## hexagonal hafnium monocarbide (HfC) (P63/mmc), (0001) surface plane, 7.0 Å film
WC results
ionization energy: 4.1 eV